Calculated properties

Formula	Space group	Theory	Remark	Result
orthorhombic Fe5Ga3Ge2	No. 63	DFT-r2SCAN	-	elastic constant (C11) 239 GPa; elastic constant (C12) 76.2 GPa; elastic constant (C13) 68.5 GPa; elastic constant (C22) 240 GPa; elastic constant (C23) 76.8 GPa; elastic constant (C33) 195 GPa
monoclinic Fe5Rh	No. 12	DFT-r2SCAN	-	elastic constant (C46) 8.4 GPa
monoclinic Ca2Y3S6	No. 12	DFT-r2SCAN	-	elastic constant (C44) 46.1 GPa; elastic constant (C55) 46.1 GPa; elastic constant (C66) 43.2 GPa; elastic constant (C15) -12.4 GPa; elastic constant (C25) 12.2 GPa; elastic constant (C35) 0.2 GPa
Th7Ni3	P63mc	DFT-r2SCAN	-	elastic constant (C11) 112 GPa; elastic constant (C12) 59.7 GPa; elastic constant (C13) 51.9 GPa; elastic constant (C33) 120 GPa; elastic constant (C44) 28.2 GPa
C14H16CuN8O10	P-1	r2SCAN+rVV10	-	elastic constant (C44) 11.8 GPa; elastic constant (C55) 22.3 GPa; elastic constant (C66) 12.0 GPa; elastic constant (C14) 1.2 GPa; elastic constant (C15) 3.8 GPa; elastic constant (C16) -10.9 GPa
triclinic ZnNi9O10	No. 2	r2SCAN+U	-	elastic constant (C44) 98.5 GPa; elastic constant (C55) 106 GPa; elastic constant (C66) 110 GPa; elastic constant (C14) -5.2 GPa; elastic constant (C15) -8.6 GPa; elastic constant (C16) 12.0 GPa
TcAlGe	I4mm	DFT-r2SCAN	-	elastic constant (C11) 351 GPa; elastic constant (C12) 113 GPa; elastic constant (C13) 102 GPa; elastic constant (C33) 370 GPa; elastic constant (C44) 172 GPa; elastic constant (C66) 161 GPa
tetragonal Ta4Nb	No. 87	DFT-r2SCAN	-	elastic constant (C16) 2.8 GPa
Ba2Cu3MgF14	P-1	DFT-r2SCAN	-	elastic constant (C45) -0.6 GPa; elastic constant (C46) -1.3 GPa; elastic constant (C56) -6.8 GPa
monoclinic GaAl2P3	No. 9	DFT-r2SCAN	-	elastic constant (C11) 170 GPa; elastic constant (C12) 54.3 GPa; elastic constant (C13) 43.8 GPa; elastic constant (C22) 170 GPa; elastic constant (C23) 43.9 GPa; elastic constant (C33) 181 GPa
monoclinic AlSb2Te2BrCl4	No. 15	r2SCAN+rVV10	-	elastic constant (C44) 21.5 GPa; elastic constant (C55) 10.7 GPa; elastic constant (C66) 10.0 GPa; elastic constant (C15) 6.8 GPa; elastic constant (C25) -1.3 GPa; elastic constant (C35) -2.7 GPa
monoclinic CrFe3P4	No. 6	DFT-r2SCAN	-	elastic constant (C44) 140 GPa; elastic constant (C55) 150 GPa; elastic constant (C66) 155 GPa; elastic constant (C15) -2.9 GPa; elastic constant (C25) -9.8 GPa; elastic constant (C35) -13.5 GPa
hexagonal LaMn2Pt3	No. 191	DFT-r2SCAN	-	elastic constant (C11) 226 GPa; elastic constant (C12) 76.9 GPa; elastic constant (C13) 101 GPa; elastic constant (C33) 290 GPa; elastic constant (C44) 61.0 GPa
LaFeWO6	Pc	r2SCAN+U	-	elastic constant (C46) -0.1 GPa
hexagonal Co2Sn3	No. 194	DFT-r2SCAN	-	elastic constant (C11) 148 GPa; elastic constant (C12) 65.7 GPa; elastic constant (C13) 62.4 GPa; elastic constant (C33) 174 GPa; elastic constant (C44) 66.8 GPa
half-Heusler ZrIrAs	F-43m	DFT-r2SCAN	-	elastic constant (C11) 246 GPa; elastic constant (C12) 132 GPa; elastic constant (C44) 76.0 GPa
orthorhombic BaLaGe2	No. 63	DFT-r2SCAN	-	elastic constant (C44) 25.3 GPa; elastic constant (C55) 49.3 GPa; elastic constant (C66) 31.0 GPa
orthorhombic Mg2ZrIn3	No. 65	DFT-r2SCAN	-	elastic constant (C11) 124 GPa; elastic constant (C12) 38.8 GPa; elastic constant (C13) 44.6 GPa; elastic constant (C22) 113 GPa; elastic constant (C23) 49.0 GPa; elastic constant (C33) 121 GPa
monoclinic Cs2SiS3	No. 12	r2SCAN+rVV10	-	elastic constant (C44) 6.3 GPa; elastic constant (C55) 11.5 GPa; elastic constant (C66) 2.9 GPa; elastic constant (C15) 7.1 GPa; elastic constant (C25) 0.1 GPa; elastic constant (C35) 0.1 GPa
monoclinic Sr8CoMn2N8	No. 12	DFT-r2SCAN	-	elastic constant (C46) 4.3 GPa
triclinic zinc pyrovanadate	No. 2	DFT-r2SCAN	-	elastic constant (C45) 1.8 GPa; elastic constant (C46) -1.8 GPa; elastic constant (C56) 2.2 GPa
hexagonal Zr6PdBi2	No. 189	DFT-r2SCAN	-	elastic constant (C11) 192 GPa; elastic constant (C12) 85.4 GPa; elastic constant (C13) 77.1 GPa; elastic constant (C33) 165 GPa; elastic constant (C44) 70.0 GPa
Mn2Fe4GeSi	R-3m	DFT-r2SCAN	-	elastic constant (C11) 296 GPa; elastic constant (C12) 86.7 GPa; elastic constant (C13) 48.4 GPa; elastic constant (C33) 339 GPa; elastic constant (C44) 70.7 GPa; elastic constant (C14) -54.3 GPa
YZnAsS	R-3m	DFT-r2SCAN	-	elastic constant (C11) 110 GPa; elastic constant (C12) 55.0 GPa; elastic constant (C13) 57.2 GPa; elastic constant (C33) 77.7 GPa; elastic constant (C44) 31.8 GPa; elastic constant (C14) -8.3 GPa
orthorhombic AuSnTe	No. 31	r2SCAN+rVV10	-	elastic constant (C44) 18.7 GPa; elastic constant (C55) 15.1 GPa; elastic constant (C66) 13.5 GPa
NbH	Cccm	DFT-r2SCAN	-	elastic constant (C44) 88.8 GPa; elastic constant (C55) 59.5 GPa; elastic constant (C66) 64.8 GPa
rruffite (Ca2Cu(AsO4)2·2H2O)	-	DFT-r2SCAN	-	elastic constant (C11) 122 GPa; elastic constant (C12) 50.2 GPa; elastic constant (C13) 50.2 GPa; elastic constant (C22) 152 GPa; elastic constant (C23) 41.0 GPa; elastic constant (C33) 137 GPa
cubic CuGaCr4Se8	No. 216	DFT-r2SCAN	-	elastic constant (C11) 119 GPa; elastic constant (C12) 58.5 GPa; elastic constant (C44) 44.5 GPa
orthorhombic V2Zn	No. 69	DFT-r2SCAN	-	elastic constant (C11) 245 GPa; elastic constant (C12) 152 GPa; elastic constant (C13) 109 GPa; elastic constant (C22) 257 GPa; elastic constant (C23) 76.4 GPa; elastic constant (C33) 302 GPa
HgC4N2H4Cl2	Imma	r2SCAN+rVV10	elastically unstable	elastic constant (C44) 1.1 GPa; elastic constant (C55) 6.6 GPa; elastic constant (C66) -1.1 GPa
triclinic C4H14N2O7S2Zn	No. 2	r2SCAN+rVV10	-	elastic constant (C45) -0.9 GPa; elastic constant (C46) -0.5 GPa; elastic constant (C56) -0.7 GPa
trigonal Sr2LaTe3	No. 164	r2SCAN+rVV10	-	elastic constant (C11) 75.6 GPa; elastic constant (C12) 21.8 GPa; elastic constant (C13) 33.0 GPa; elastic constant (C33) 65.9 GPa; elastic constant (C44) 38.4 GPa; elastic constant (C14) 16.7 GPa